Task: estimate the DD-RSH-CAM result for a Sn substitutional on As (Sn(As)) in cubic ordered AlSb0.125As0.875 [No. 216] (ordered alloy, 24g site, CN = 4 (Al), mean bond 2.47 Å) (remark: this method missed its lab check on levels).
Answer: spectral width of the emission at T = 300 K (e⁻ capture, initial q = 0) 0.30 eV